Simulation summary

crystal  symmetry  case  method  remark  result
HCN* dissociation to CH* and N* on the Al/Co-terminated CoAl(110) surface at a preadsorbed Al coverage of 14.3 nm⁻²  -  0.91 nm² surface supercell  r²SCAN+rVV10//rev-vdW-DF2  the same calculation in rev-vdW-DF2 missed its lab check on clean surfaces' barriers; the surface itself rearranges; the slab's lower magnetic state isn't used  reverse activation barrier from the separately adsorbed products 2.62 eV
Fe on Ga's site with added H near the interface of Al2O3 on GaN(0001)  -  3.4 Å into the GaN from interface 1, the Ga face, (0001), of GaN against Al2O3  HISS  one site in one model; not checked against measurements  passivation energy referenced to molecular H2 (negative = exothermic, EF at mid-gap of GaN) 0.13 eV
c-boron nitride  -  silicon-vacancy pair (Si_{B}–V_{B}), charge -1, spin 1/2, about Cs symmetry, nucleus: B with 4 N at 1.52 to 1.58 Å, 1.52 Å from the atom with the most spin, mean of 2 alike  DFT-HSE06  -  nuclear quadrupole coupling constant of ¹¹B 0.42 MHz; asymmetry parameter of the electric-field-gradient (EFG) tensor 0.64; Voronoi atomic spin population ρ -0.007 electrons; local s-channel spin population (PAW-sphere projection) -0.004 electrons; site-projected net spin of p character (PAW sphere) -0.014 electrons
amorphous oxide of In and Ga in the atomic ratio 2:1  -  In atom (bonded to 5 O at 2.10 to 2.17 Å), melt-quench model no. 4, without defects  LAK on r²SCAN geometries  such values missed their lab check, which had only other elements; a learned potential made the glass; the sign means little, as η is near 1  ¹¹⁵In C_Q 200 MHz
amorphous oxide of Ga and Zn in the atomic ratio 2:1  -  Ga atom (bonded to 4 O; 3.28 Å from the defect) at interstitial H (charge +1; as a hydroxyl; nearest metals Ga at 2.4 Å, Zn at 2.4 Å, Ga at 2.6 Å, Ga at 3.1 Å and Ga at 3.3 Å)  DFT-r2SCAN  not checked against measurements; a learned potential made the glass; without the cell's charged background, about 0.2 eV higher per unit of positive charge; with the core hole its sign may differ  initial-state contribution to the Ga 1s binding energy shift from the average over Ga atoms in the defect-free film 0.05 eV; initial-state chemical shift of the Ga 1s XPS binding energy from the same atom's defect-free value 0.01 eV
N/F anion-codoped Pca21 Hf0.5Zr0.5O2, N on 1.56% and F on 1.56% of the anion sublattice  -  fully relaxed, one Hf16Zr16O62NF SQS, uniform shift-across (SA) switching path through Pbcm, O passing through the cation planes  DFT (LDA)  the same calculation in r2SCAN+rVV10 missed its lab check; real films switch at far lower fields  ideal coercive field from the steepest point of the switching energy profile, forward 18.2 MV/cm; theoretical intrinsic coercivity from the steepest slope of the polarization-reversal path, backward 18.4 MV/cm
CoSi2(111) (bare, Si-Co-Si termination)  -  Cl atom (bonded to Si and Co of the surface) of reacted MoOCl4 (split into Cl2MoO (on Co and Si), Cl (on Si) and Cl (on Co and Si)), 0.91 nm⁻² coverage  PBEsol ΔSCF on r²SCAN+rVV10 geometries  not checked against measurements; other products may be lower  BE(Cl 2p3/2) + Φ(adsorbate-free surface) − BE(Cl 2p3/2, Cl bonded to Mo in MoOCl4 gas) -1.70 eV
gaseous V(NMe2)3  -  name: tris(dimethylamido)vanadium  binary-encounter-Bethe (BEB) theory on G0W0 levels//ωB97X-D3(BJ)  not checked against measurements  total electron-impact ionization cross section at 50 eV 29.9 Å²; total electron-impact ionization cross section at 70 eV 31.5 Å²; total electron-impact ionization cross section at 100 eV 30.7 Å²; total electron-impact ionization cross section at 200 eV 24.4 Å²; total electron-impact ionization cross section at 500 eV 14.4 Å²; total electron-impact ionization cross section at 1000 eV 8.75 Å²
clean Ir(111) surface  -  Co atom (in C10H9Co2O4; bonded to 3 C and Co, and to 2 Ir of the surface; one of 2 alike) of reacted dicobalt hexacarbonyl tert-butylacetylene (split into C10H9Co2O4 (on Ir), 2 × CO (on Ir) and H (on Ir)), 0.63 nm⁻² coverage  PBEsol ΔSCF on r²SCAN+rVV10 geometries  not checked against measurements; other products may be lower; less sure for a transition metal in a compound  core-level Co 2p3/2 binding-energy shift (relative to Co bonded to 5 C and Co in gaseous CCTBA, after adding the adsorbate-free surface's work function) -2.48 eV
Mo on the Ni site at the (011) twin boundary in MnP-type NiSi  -  boundary loaded with 1.51 solute atoms per nm²  DFT-PBEsol  not checked against measurements  segregation energy from the same sort of site in bulk NiSi (negative if bound) at the most stable site -0.16 eV
Ru(0001) covered by a quarter monolayer of hcp-hollow O in a (2×2) structure  -  band of the C-H stretch of CH3 bonded to N (the 2nd highest in wavenumber of 3 such; one mode per cell) at the reacting site after the step Ti(NMe2)4 → Ti(NMe2)3* + NMe2*, 1.0 nm² supercell  r²SCAN+rVV10  not checked against measurements; the product may have lower forms  out-of-plane IR intensity per cell 2.2 km/mol
the reaction MoBr4* → MoBr3* + Br* on Mo(110) precovered with 10.7 H per nm²  -  1.12 nm² cell  r²SCAN+rVV10//rev-vdW-DF2  the same calculation in rev-vdW-DF2 missed its lab check on clean surfaces' barriers; it may split as it lands  forward barrier Ea,fwd, referenced to the adsorbed reactant 0.74 eV
α-quartz silica  P3221  aluminum-vacancy pair (Al_{Si}–V_{O}), N↑ − N↓ equivalent to 1 μB at q = 0 and 0 μB at q = -1  HISS + one-dimensional multiphonon theory with HSE06 coupling  one charge is never the lowest (negative U); such values missed their lab check badly, and real capture can be far faster  direct NMP electron capture cross section, 300 K, charge state 0 1.3e-19 cm²
amorphous In-Zn oxide (In:Zn = 2:1)  -  O atom (bonded to 2 In and 1 Zn at 2.01 to 2.15 Å), defect-free, quenched sample 6  LAK on r²SCAN geometries  such values missed their lab check; a learned potential made the glass  C_Q (e²qQ/h) of ¹⁷O 4.81 MHz
solid Mn(C5H5)(C3H2F2)(CO)2 (C3H2F2 has SMILES C=C=C(F)F)  -  2 formula units per primitive cell of the P-1 molecular crystal  r²SCAN-D4//rev-vdW-DF2  the same calculation in rev-vdW-DF2 missed its lab check on differences between like compounds; melting and decomposition are ignored; this method overstates metal-organics' vapor pressures, on average over tenfold  log10 vapour pressure (Pa) at 0 °C 0.1; log10 vapour pressure (Pa) at 25 °C 1.4; log10 vapour pressure (Pa) at 50 °C 2.5; log10 vapour pressure (Pa) at 100 °C 4.3; sublimation temperature at 1 Torr vapor pressure 313 K
Pt_ads on free-standing monolayer penta-PdSe2  -  -  DFT-HSE06  the same atoms are lower as another defect; such values missed their lab check  E(−1/0) - E_VBM 1.50 eV; E_CBM - E(−1/0) 0.72 eV; absolute (0/-1) transition level (vacuum level = 0) -4.48 eV
polar orthorhombic (Pca21) Hf0.5Zr0.5O2 with Zn on 3.12% of the cation sites and compensating vacancies on 1.56% of the O sites  -  (001) film at +2% biaxial strain, one quasi-random Zr16Hf15ZnO63 cell, uniform polarization reversal with oxygen crossing the cation planes, through Pbcm  DFT-r2SCAN  the same calculation in r2SCAN+rVV10 missed its lab check; real films switch at far lower fields  ideal coercive field from the steepest point of the switching energy profile, forward 15.9 MV/cm; theoretical intrinsic coercivity from the steepest slope of the polarization-reversal path, backward 15.9 MV/cm
reaction HfH(cyclo[CCHCHCHCH])* → Hf(cyclo[CCHCHCHCH])* + H* on Hf/N-terminated HfN(100)  -  -  harmonic transition-state theory on RPBE//rev-vdW-DF2  -  log10(k1/s⁻¹), forward step, T = 200 °C -0.5; log10(k1/s⁻¹), forward step, T = 300 °C 1.9; log10(k1/s⁻¹), forward step, T = 400 °C 3.6; log10 of the backward rate constant in site⁻¹ s⁻¹ at 300 °C and unit coverages 8.8
clean Si(100)-p(2×2) surface with asymmetric dimers  -  O atom (bonded to H and C) of intact adsorbed phenol, 0.85 nm⁻² coverage  HSE06 ΔSCF on r²SCAN+rVV10 geometries  -  O 1s core-level binding energy (CLBE, from the surface's pre-adsorption vacuum level, aligned to one measured peak) 538.30 eV
ruthenium aluminide  Pm-3m  bromine interstitial (Br_{i}), P_HBr = P_H2 = 1 bar, solid solution only, compounds not considered  DFT-r2SCAN  not checked against measurements; the small cell strains the interstitial, raising its energy  base-10 logarithm of the solid solubility of bromine at 100 °C in atoms per matrix atom -106.9; base-10 logarithm of the solid solubility of bromine at 400 °C in atoms per matrix atom -61.7; base-10 logarithm of the solid solubility of bromine at 800 °C in atoms per matrix atom -40.7
fourth intermediate in the aqueous cleavage of the Si-O bond of Si(NH2)2(OH)-OSiH3 (a cluster model of silicon oxynitride) by water (helped by NH3)  -  3 further explicit waters, etchant at 1 mol/L, associative path; at this point: adduct  ωB97M-V/SMD//B3LYP-D4  -  Wiberg bond order between the central Si and the leaving O 0.66; IAO charge on the central Si atom 1.84 e; intrinsic atomic orbital (IAO) charge of the departing oxygen -1.02 e
a-SiCN:H with 21 at.% H (modeled as Si46N32C26H28)  -  reaction Si-H + HCl → Si-Cl + H2 of one molecule with one Si-H bond, at one 1.49 Å bond picked for a low transition state, with the attacked Si bonded to 1 H and 3 C, and the leaving H to 1 Si, at the transition state  r²SCAN+rVV10  the glass is a bond-switching model  magnitude of the imaginary frequency with all other glass atoms fixed 519 cm⁻¹; Si–H distance (attacked atom to leaving atom) 1.78 Å; separation between the Si under attack and the incoming molecule's Cl 2.92 Å; d(Cl_molecule–H_transferred) 1.81 Å; H···H separation (leaving atom to transferred atom) 0.85 Å
4H-silicon carbide  -  fluorine-magnesium pair (F_{C}–Mg_{Si}), 4H polytype, charge 0, spin 1/2, on the hexagonal site of C and the quasi-cubic site of Si, about C1 symmetry, nucleus: Si with 3 C at 1.85 to 1.86 Å, with the most spin  DFT-HSE06  this charge is never the stable one; the isotropic part lacks core polarization  weakest principal silicon-29 hyperfine coupling -253 MHz; ²⁹Si hyperfine parameter A2 (principal values ordered by magnitude) -254 MHz; ²⁹Si principal hyperfine coupling constant of largest magnitude -437 MHz
N-terminated ε-TaN(10-11) surface with one N atom 0.8 Å below it replaced by Zr  -  relaxed Zr position: off-site  RPBE on rescaled rev-vdW-DF2 geometries  the same calculation in rev-vdW-DF2 missed its lab check on pure metals; reference state: metastable, as a structure with a displaced host atom lies over 1 eV lower  E_seg (vs. equivalent site 4.8 Å deep, negative when this site is preferred) -8.46 eV
monoclinic HfO2  P21/c  Al on Hf's site next to Y on Hf's site, charge -1, spin 1/2, about C1 symmetry, nucleus: O with 1 Al at 1.88 Å, 1 Hf at 2.14 Å and 1 Y at 2.53 Å, with the most spin  DFT-HSE06  this charge is never the stable one  ¹⁷O isotropic hyperfine coupling constant -57.3 MHz; electron–nuclear dipolar coupling constant T for ¹⁷O (A∥ = A_iso + 2T) -85.5 MHz; CQ(¹⁷O) -9.16 MHz; asymmetry parameter of the electric-field-gradient (EFG) tensor 0.66; Voronoi atomic spin population ρ 0.542 electrons; local s-channel spin population (PAW-sphere projection) 0.011 electrons
(0001) surface of AlN with three fluorine atoms for every four outermost aluminum atoms  -  C atom (bonded to 2 H, C and Zn, and to Al of the surface; C-C 1.55 Å, C-Zn 1.98 Å, C-surface Al 2.27 Å) of intact adsorbed ZnEt2, 1.00 nm⁻² coverage  PBEsol ΔSCF on r²SCAN+rVV10 geometries  not checked against measurements; the slab has an unscreened polarization field; at best metastable, as a reacted form is lower; a bond of the surface opens  core-level C 1s binding-energy shift relative to C bonded to 2 H, C and Zn in gaseous ZnEt2 1.45 eV
zinc telluride  -  substitutional germanium impurity at the zinc site (Ge_{Zn}), N_defect = 1E+20 cm-3, zero defect charge  PBEsol (partly with r²SCAN force constants) + T-matrix and Boltzmann transport  the same calculation in r2SCAN missed its lab check; from a small supercell, whose images affect the defect strongly  mean defect-induced phonon scattering rate at 0.5 THz 2.0 ns⁻¹; mean defect-induced phonon scattering rate at 1 THz 150 ns⁻¹; mean defect-induced phonon scattering rate at 1.5 THz 52 ns⁻¹; mean defect-induced phonon scattering rate at 2 THz 38 ns⁻¹
gas-phase protolysis MoH2(EtCp)2 + N2H4 → MoH2(NH2NH)(EtCp) + EtCpH  -  EtCpH: 1-ethylcyclopentadiene  PW6B95-D3(BJ)//ωB97X-D3(BJ)  the same calculation in ωB97M-V missed its lab check on transition metals' reaction enthalpies  enthalpy of reaction at 298 K 151.1 kJ/mol
Mg/Sn co-substituted wurtzite AlN with cation-site fractions of 16.7% Mg and 16.7% Sn  -  zero stress, single Al32Mg8Sn8N48 SQS, homogeneous polarization switching via the nonpolar h-BN-like phase  r²SCAN+rVV10  -  transition-state volume per cation 21.64 Å³; c/a (TS) 1.285; calculated band gap (at the transition state) 1.71 eV
the aqueous cleavage of the Si-O bond of Si(OH)-O at a corner of the cube Si8O12, whose other corners bear H (a cluster model of SiO2) by F⁻  -  3 further explicit waters, etchant at 1 mol/L, associative path  ωB97M-V/C-PCM//B3LYP-D4  this method missed its lab check  complexation free energy at 25 °C (reactant complex minus separated reactants) 18.2 kJ/mol; free energy of the Si–F bond-forming transition state TS1 relative to the isolated reactants at 25 °C 43.9 kJ/mol; ΔG(INT) vs. separated reactants (adduct, 25 °C) 20.2 kJ/mol
surface reaction SiH2I2* → SiHI2* + H* on CsCl-type RuSi (110), Ru/Si-terminated, carrying 5.1 I per nm² beforehand  -  0.97 nm² surface supercell  harmonic transition-state theory on r²SCAN+rVV10//rev-vdW-DF2  the same calculation in rev-vdW-DF2 missed its lab check on clean surfaces' barriers; the layer rearranges into a higher form than its reference, and a lower one may exist  log10 of the backward rate constant in site⁻¹ s⁻¹ at 300 °C and unit coverages 8.0
monoclinic gallium oxide  -  substitutional palladium impurity at the gallium site (Pd_{Ga}), charge -1, spin 1, on the Ga site with 6 O at a mean 2.00 Å, about Cs symmetry, nucleus: Ga with 4 O at 1.84 Å, 3.29 Å from the atom with the most spin  r²SCAN on HSE06 geometries  the isotropic part lacks core polarization; in a test radical the isotropic part was over 25% off the all-electron value  isotropic hyperfine parameter a(⁶⁹Ga) -4.49 MHz; dipolar hyperfine coupling T(⁶⁹Ga) (A∥ = A_iso + 2T) -0.33 MHz